Simulation summary

## 2H-WSe2 (P63/mmc), N on Se's site next to P on Se's site, 2H polytype, at the measured lattice, charge 0, atom: W with 1 N at 1.98 Å, 1 P at 2.43 Å and 4 Se at 2.55 to 2.58 Å, 2.0 Å from the defect
r²SCAN ΔSCF results
remark: such values missed their lab check, which had only other elements
W 4f BE shift vs. pristine crystal: -0.01 eV
initial-state W 4f binding-energy shift with respect to the pristine crystal: 0.00 eV
core-hole screening component of the tungsten 4f XPS chemical shift vs. the defect-free crystal: -0.01 eV

## tungstenite (tungsten(IV) sulfide) (P6_3/mmc), (N_{S}–Cl_{S}) defect complex, 2H polytype, at the measured lattice, charge 0, atom: W with 1 N at 2.01 Å, 4 S at 2.39 to 2.40 Å and 1 Cl at 2.52 Å, 2.0 Å from the defect
PBEsol ΔSCF on r²SCAN geometries results
remark: such values missed their lab check, which had only other elements
W 4f BE shift vs. pristine crystal: 0.25 eV